{"formula": "rhombohedral MnCo5Al4", "sg": "R-3m", "case": "double counting: fixed, bands: r2scan, kelvin: 600", "xc": "r2SCAN+DMFT at 600 K with a fixed double counting", "magnetic ions' share of the states at the poorer edge of the gap by DMFT, taken as 0 if there is no gap or a wide band sets it [%]": 0.00, "mean lasting moment of the Mn atoms by DMFT [μB]": 3.30}
{"formula": "(201) monoclinic YS2 surface", "sg": "C2/m", "xc": "r²SCAN", "ionization potential [eV]": 6.21}
{"formula": "double perovskite Sr2ScTaO6", "sg": "P21/c", "xc": "diffusion Monte Carlo on cohesion (with LDA's fixed nodes)", "cohesive energy by diffusion Monte Carlo [eV per atom]": 6.68}
{"formula": "half-Heusler LiMgP", "xc": "r2SCAN+rVV10", "bulk modulus [GPa]": 58}
{"formula": "monoclinic Bi2(SO3)2(SO4)", "sg": "C2/c", "case": "(110) face", "xc": "r²SCAN", "surface energy [J/m²]": 0.26}
{"formula": "monoclinic K3FeO3", "sg": "C2/m", "xc": "r2SCAN+U", "net magnetic moment [μB per atom]": 0.00}
{"formula": "orthorhombic Y12Co5Bi", "sg": "Immm", "xc": "r2SCAN+DMFT at 600 K with a fixed double counting, paramagnetic", "paramagnet's gap by DMFT [eV]": 0.0, "mass enhancement by DMFT": 1.14, "electronic heat capacity coefficient γ by DMFT, per formula unit [mJ/(mol K²)]": 44.0, "largest instantaneous local moment along one axis by DMFT [μB]": 1.46, "lasting local moment by DMFT [μB]": 0.27}
{"formula": "rhombohedral MgFe(CO3)2", "sg": "R-3", "xc": "HSE", "computed band gap [eV]": 3.73}